Calculated properties

Q: What does Boltzmann equation in the hybrid HSE06 give for As2 K2 Pt1 in Cmcm (temperature: 300)?
A: The mean width of the phonons, as a share of their frequency, at 300 K by the Boltzmann equation in HSE06 is 9.30 %.

Q: What does Boltzmann equation in the hybrid HSE06 give for Ba1 Co1 N2 Sr1 in C2/m (temperature: 300)?
A: The mean width of the phonons, as a share of their frequency, at 300 K by the Boltzmann equation in HSE06 is 3.43 % and the share of the lattice thermal conductivity that is tunnelling between modes at 300 K by the Boltzmann equation in HSE06 is 6.08 %.

Task: estimate the Boltzmann equation in the hybrid HSE06+D3 result for ordered Hg0.5Zn0.5SnAs2 in I-4 (temperature: 300).
Answer: mean width of the phonons, as a share of their frequency, at 300 K by the Boltzmann equation in HSE06 1.13 % and share of the lattice thermal conductivity that is tunnelling between modes at 300 K by the Boltzmann equation in HSE06 1.47 %

Q: What does Boltzmann equation in the hybrid HSE06 give for Cu3 O14 V4 Zn1 in P1 (temperature: 300)?
A: The mean width of the phonons, as a share of their frequency, at 300 K by the Boltzmann equation in HSE06 is 3.97 % and the share of the lattice thermal conductivity that is tunnelling between modes at 300 K by the Boltzmann equation in HSE06 is 33.29 %.

Task: estimate the Boltzmann equation in the hybrid HSE06 result for Ge1 N2 Sc3 in P6_3/mmc (temperature: 300).
Answer: mean width of the phonons, as a share of their frequency, at 300 K by the Boltzmann equation in HSE06 1.99 % and share of the lattice thermal conductivity that is tunnelling between modes at 300 K by the Boltzmann equation in HSE06 2.30 %

Q: What does Boltzmann equation in the hybrid HSE06 give for Ag2 Cd1 Ge1 Se2 Te2 in C2 (temperature: 300)?
A: The mean width of the phonons, as a share of their frequency, at 300 K by the Boltzmann equation in HSE06 is 8.79 %.

Q: What does Boltzmann equation in the hybrid HSE06 give for O3 Sn1 Tl2 in Pnma (temperature: 300)?
A: The mean width of the phonons, as a share of their frequency, at 300 K by the Boltzmann equation in HSE06 is 9.48 %.

Task: estimate the Boltzmann equation in the hybrid HSE06 result for Cu1 Te3 Y4 in R-3m (temperature: 300).
Answer: mean width of the phonons, as a share of their frequency, at 300 K by the Boltzmann equation in HSE06 1.78 % and share of the lattice thermal conductivity that is tunnelling between modes at 300 K by the Boltzmann equation in HSE06 9.51 %

Task: estimate the Boltzmann equation in the hybrid HSE06 result for S1 Sc2 Si1 in I4_1/amd (temperature: 300).
Answer: mean width of the phonons, as a share of their frequency, at 300 K by the Boltzmann equation in HSE06 0.52 % and share of the lattice thermal conductivity that is tunnelling between modes at 300 K by the Boltzmann equation in HSE06 1.39 %

Task: estimate the Boltzmann equation in the hybrid HSE06 result for MnGa2S4 (manganese thiogallate) in I-4 (temperature: 300).
Answer: mean width of the phonons, as a share of their frequency, at 300 K by the Boltzmann equation in HSE06 0.95 % and share of the lattice thermal conductivity that is tunnelling between modes at 300 K by the Boltzmann equation in HSE06 0.58 %

Task: estimate the Boltzmann equation in the hybrid HSE06 result for Ca2ZnAsN in Fmmm (temperature: 300, grain: 50).
Answer: mean width of the phonons, as a share of their frequency, at 300 K by the Boltzmann equation in HSE06 2.98 % and share of the lattice thermal conductivity that is tunnelling between modes at 300 K by the Boltzmann equation in HSE06 11.47 %

Q: What does Boltzmann equation in the hybrid HSE06 give for Ag1 Hf2 N1 in P6_3/mmc (temperature: 300)?
A: The mean width of the phonons, as a share of their frequency, at 300 K by the Boltzmann equation in HSE06 is 0.93 % and the share of the lattice thermal conductivity that is tunnelling between modes at 300 K by the Boltzmann equation in HSE06 is 0.69 %.

Task: estimate the Boltzmann equation in the hybrid HSE06 result for SnV3O9 in Cc (temperature: 300).
Answer: mean width of the phonons, as a share of their frequency, at 300 K by the Boltzmann equation in HSE06 2.12 % and share of the lattice thermal conductivity that is tunnelling between modes at 300 K by the Boltzmann equation in HSE06 9.55 %

Task: estimate the Boltzmann equation in the hybrid HSE06 result for Cs2 F8 Zn3 in C2/m.
Answer: mean width of the phonons, as a share of their frequency, at 300 K by the Boltzmann equation in HSE06 15.21 %

Q: What does Boltzmann equation in the hybrid HSE06 give for Hf1 O4 V1 in C2/m (temperature: 300)?
A: The mean width of the phonons, as a share of their frequency, at 300 K by the Boltzmann equation in HSE06 is 2.12 % and the share of the lattice thermal conductivity that is tunnelling between modes at 300 K by the Boltzmann equation in HSE06 is 4.14 %.

Task: estimate the Boltzmann equation in the hybrid HSE06 result for pyrochlore Lu2V2O7 in Fd-3m (temperature: 300).
Answer: mean width of the phonons, as a share of their frequency, at 300 K by the Boltzmann equation in HSE06 18.56 %

Q: What does Boltzmann equation in the hybrid HSE06 give for Suzuki-type Li6MgBr8?
A: The mean width of the phonons, as a share of their frequency, at 300 K by the Boltzmann equation in HSE06 is 35.27 %.

Task: estimate the Boltzmann equation in the hybrid HSE06+D3 result for Y4C2F in R-3m (temperature: 300).
Answer: mean width of the phonons, as a share of their frequency, at 300 K by the Boltzmann equation in HSE06 4.48 % and share of the lattice thermal conductivity that is tunnelling between modes at 300 K by the Boltzmann equation in HSE06 4.59 %

Task: estimate the Boltzmann equation in the hybrid HSE06 result for Sm2Ti2O7 (samarium dititanate) in Fd-3m.
Answer: mean width of the phonons, as a share of their frequency, at 300 K by the Boltzmann equation in HSE06 33.10 %

Task: estimate the Boltzmann equation in the hybrid HSE06 result for Mn3 Ni1 O12 Y4 in P-1 (temperature: 300).
Answer: mean width of the phonons, as a share of their frequency, at 300 K by the Boltzmann equation in HSE06 2.09 % and share of the lattice thermal conductivity that is tunnelling between modes at 300 K by the Boltzmann equation in HSE06 10.30 %

Q: What does Boltzmann equation in the hybrid HSE06 give for CuGeAsSe in Pmn21 (temperature: 300)?
A: The mean width of the phonons, as a share of their frequency, at 300 K by the Boltzmann equation in HSE06 is 1.98 % and the share of the lattice thermal conductivity that is tunnelling between modes at 300 K by the Boltzmann equation in HSE06 is 1.00 %.